First-principles data

10^17.4 cm⁻³ Be-doped GaAs from growth at 600 °C and anion share 0.5 | r²SCAN | base-10 logarithm of the hole concentration per cm³ 17.36 | supersaturation (μ − μ_sat) -1.07 eV
10^18.55 cm⁻³ Na-doped SnSe from growth at 300 °C and anion share 1 | HSE (33% exact exchange) defect energies in mass action | base-10 logarithm of the hole concentration per cm³ 18.56 | log10 of the compensating charge density in e/cm³ 12.57 | log10 of the solid solubility limit in atoms/cm³ 18.76 | supersaturation (μ − μ_sat) -0.0480 eV
Al-doped 4H-SiC (10^19.3 cm⁻³) grown at 1600 °C with an anion share of 1 | r²SCAN | base-10 logarithm of the hole concentration per cm³ 18.54 | log10 of the compensating charge density in e/cm³ 12.98 | supersaturation (μ − μ_sat) -0.551 eV
Ge:Ga ([Ga] = 10^20.05 cm⁻³) grown at 700 °C | HSE (25% exact exchange in Si, 33% in Ge) defect energies in mass action | base-10 logarithm of the hole concentration per cm³ 20.05 | log10 of the solid solubility limit in atoms/cm³ 20.56